First-principles data

crystal & system & method & remark & result \\
\hline
gas-phase reaction HN(CH3)2 + Si(OCH3)(OSiH3)3 → Si(OH)(OSiH3)3 + N(CH3)3 & second reactant: a molecular model of a methoxy group; surface modeled: silica & ωB97M-V//ωB97X-D3(BJ) & - & Eckart-barrier tunneling enhancement factor at the highest saddle point at 100 °C 1.4; Eckart-barrier tunneling enhancement factor at the highest saddle point at 200 °C 1.2; Eckart-barrier tunneling enhancement factor at the highest saddle point at 300 °C 1.1; Eckart-barrier tunneling enhancement factor at the highest saddle point at 400 °C 1.1 \\
AlN & boron atom occupying an aluminum lattice site next to the nitrogen vacancy, global-minimum configuration found for each charge state & DFT-HSE06 & not checked against measurements & lowest eigenvalue of the elastic dipole tensor in charge state 0 (positive for lattice expansion) -17.2 eV; middle principal value of the elastic dipole tensor Pij at q = 0 (positive = expands the crystal) -16.2 eV; P1 in the 0 charge state (elastic dipole principal values ordered P1 ≥ P2 ≥ P3, positive for dilatation of the crystal) -0.9 eV \\